We ran PBEsol on Mn6In2CN in P4/mmm, #123 ((001) in-plane biaxial strain of -1.5%, no out-of-plane cell relaxation) (remark: doubtful) and found that its strain energy is 9.999 meV/atom. When MgCdZnO3 in P3m1 (-0.5% biaxial strain in the (0001) plane) is calculated with MACE-MPA-0 (machine-learned potential), the strain energy is 0.310 meV/atom and the average of the two in-plane principal stresses (tension taken as positive) is -0.725 GPa. We ran PET-OMat-S (machine-learned potential) on BaSrZrSnO6 in F-43m, #216 (+1.5% axial strain in the [001] direction) and found that its strain energy is 2.259 meV/atom and its uniaxial normal stress (compression negative) is 3.256 GPa. When wurtzite CdS in P63mc (-0.8% biaxial strain in the (0001) plane) is calculated with PBE, the strain energy is 1.200 meV/atom and the average of the two in-plane principal stresses (tension taken as positive) is -0.740 GPa. When NbSnS4 in P2/m (-0.75% uniaxial strain along [010]) is calculated with PBE+D3(BJ) (remark: doubtful), the strain energy is 0.329 meV/atom. We ran PET-OMAD-S (machine-learned potential) on an isolated sheet of SnO (under an in-plane biaxial strain of -0.5%) (remark: doubtful: it relaxed to a cell whose proportions differ from the given one's by over 8%) and found that its strain energy is 0.215 meV/atom and its mean in-plane 2D stress (positive = tensile) is -0.214 N/m. When ZnSiO3 in C2/m, #12 (+3% axial strain in the [010] direction) is calculated with rigid-ion Morse (force field) (remark: doubtful: it relaxed to a cell whose proportions differ from the given one's by over 8%), the strain energy is 5.101 meV/atom and the uniaxial normal stress (compression negative) is 5.045 GPa. When L10 NiFe ((110) in-plane biaxial strain of +3%, no out-of-plane cell relaxation) is calculated with PET-OMat-S (machine-learned potential), the strain energy is 22.57 meV/atom and the average of the two in-plane principal stresses (tension taken as positive) is 10.16 GPa. We ran PET-MAD-S 1.6 (machine-learned potential) on W3MoO12 in P4/mmm (-3% uniaxial strain along [100], other dimensions held) and found that its strain energy is 24.63 meV/atom and its uniaxial normal stress (compression negative) is -20.81 GPa. When ZrTiSe4 in P2/m (-0.75% biaxial strain in the (100) plane) is calculated with r2SCAN+D3(BJ), the strain energy is 1.354 meV/atom and the average of the two in-plane principal stresses (tension taken as positive) is -1.059 GPa. We ran PET-OMAD-S (machine-learned potential) on SrAuSi3 in I4mm, #107 (under biaxial strain of +1.5% in the (001) plane) and found that its strain energy is 2.880 meV/atom and its average of the two in-plane principal stresses (tension taken as positive) is 1.752 GPa. When W2MoN3 in Imm2, #44 ((001) in-plane biaxial strain of +2.4%, no out-of-plane cell relaxation) is calculated with SevenNet-0 (machine-learned potential), the strain energy is 27.86 meV/atom and the average of the two in-plane principal stresses (tension taken as positive) is 16.07 GPa. We ran SevenNet-0 (machine-learned potential) on kesterite Cu2ZnSnS4 (-1.5% axial strain in the [001] direction) and found that its strain energy is 0.570 meV/atom and its uniaxial normal stress (compression negative) is -0.580 GPa. We ran LDA on HfSiO4 in I-4m2, #119 (under biaxial strain of +1.5% in the (001) plane) and found that its strain energy is 4.867 meV/atom and its average of the two in-plane principal stresses (tension taken as positive) is 4.897 GPa. When ordered CdW0.5Mo0.5O4 in P2, #3 (+1.2% axial strain in the [001] direction) is calculated with PBEsol, the strain energy is 0.676 meV/atom and the uniaxial normal stress (compression negative) is 1.767 GPa. We ran MACE-MPA-0 (machine-learned potential) on PdNiGe2 in Pmn2_1, #31 (under uniaxial strain of +1% in the [001] direction, other dimensions fixed) and found that its strain energy is 0.726 meV/atom and its uniaxial normal stress (compression negative) is 1.522 GPa. When GaAlO3 in Cm, #8 (under biaxial strain of +1% in the (001) plane) is calculated with PBEsol, the strain energy is 1.996 meV/atom and the average of the two in-plane principal stresses (tension taken as positive) is 3.518 GPa. When CuAu-ordered Ga0.5Al0.5N (under biaxial strain of +1.5% in the (110) plane) is calculated with PBE+D3(BJ), the strain energy is 3.924 meV/atom and the average of the two in-plane principal stresses (tension taken as positive) is 3.689 GPa. When Ru2P in Pnma, #62 (under biaxial strain of +0.5% in the (001) plane) is calculated with SevenNet-l3i5 (machine-learned potential), the strain energy is 0.245 meV/atom and the average of the two in-plane principal stresses (tension taken as positive) is 0.580 GPa. When ordered Ga0.4Al0.6P0.6As0.4 in R3m, #160 (under biaxial strain of -1.5% in the (0001) plane) is calculated with PET-OMat-S (machine-learned potential), the strain energy is 5.309 meV/atom and the average of the two in-plane principal stresses (tension taken as positive) is -2.640 GPa. We ran PBEsol on ordered Mg0.75Zn0.25O in Cmmm, #65 (-2.4% axial strain in the [010] direction) and found that its strain energy is 4.242 meV/atom and its uniaxial normal stress (compression negative) is -6.004 GPa. When ordered Ge0.25Si0.75O2 in C2/m, #12 (under biaxial strain of -1% in the (100) plane) is calculated with PET-MAD-S 1.6 (machine-learned potential), the strain energy is 2.786 meV/atom and the average of the two in-plane principal stresses (tension taken as positive) is -5.562 GPa. When InScO3 in P3m1, #156 ((11-20) in-plane biaxial strain of +2.4%, no out-of-plane cell relaxation) is calculated with MACE-MPA-0 (machine-learned potential), the strain energy is 11.05 meV/atom and the average of the two in-plane principal stresses (tension taken as positive) is 5.515 GPa. When Cd6S5Se in P3m1, #156 (under biaxial strain of +0.8% in the (10-10) plane) is calculated with Stillinger-Weber (force field), the strain energy is 1.292 meV/atom and the average of the two in-plane principal stresses (tension taken as positive) is 1.021 GPa. When ordered Sn0.5Si0.5O2 in Pc, #7 (under biaxial strain of -2% in the (001) plane) is calculated with rigid-ion Morse (force field) (remark: doubtful: it relaxed to a cell whose proportions differ from the given one's by over 8%), the strain energy is 9.467 meV/atom and the average of the two in-plane principal stresses (tension taken as positive) is -4.171 GPa. When cubic perovskite CsCdF3 in Pm-3m (-1% biaxial strain in the (001) plane) is calculated with PBEsol, the strain energy is 1.824 meV/atom and the average of the two in-plane principal stresses (tension taken as positive) is -1.333 GPa. We ran LDA on ordered Sr0.5Ca0.5HfO3 in I-42m, #121 ((001) in-plane biaxial strain of -3.6%, no out-of-plane cell relaxation) and found that its strain energy is 43.15 meV/atom and its average of the two in-plane principal stresses (tension taken as positive) is -16.41 GPa. When ordered Hf0.8Ti0.2N in C2/m, #12 (shear strain of +1.5% between the [010] and [001] directions) is calculated with PET-OMAD-S (machine-learned potential), the strain energy is 1.564 meV/atom and the shear stress component is 3.010 GPa. We ran PBE on a sheet of BiAsSe2Te (+1% biaxial strain in its plane) and found that its strain energy is 1.317 meV/atom and its mean in-plane 2D stress (positive = tensile) is 0.825 N/m. When a sheet of WMo3SSe7 (-1% biaxial strain in its plane) is calculated with SevenNet-0 (machine-learned potential), the strain energy is 2.709 meV/atom and the mean in-plane 2D stress (positive = tensile) is -1.406 N/m. We ran SevenNet-0 (machine-learned potential) on ordered TiPtGe0.6Si0.4 in R3m, #160 (under biaxial strain of -1.2% in the (0001) plane) and found that its strain energy is 1.905 meV/atom and its average of the two in-plane principal stresses (tension taken as positive) is -1.437 GPa. We ran CHGNet 0.3.0 (machine-learned potential) on ordered In0.5Ga0.25Al0.25P in Cm, #8 (under biaxial strain of -1% in the (001) plane) and found that its strain energy is 0.793 meV/atom and its average of the two in-plane principal stresses (tension taken as positive) is -0.500 GPa.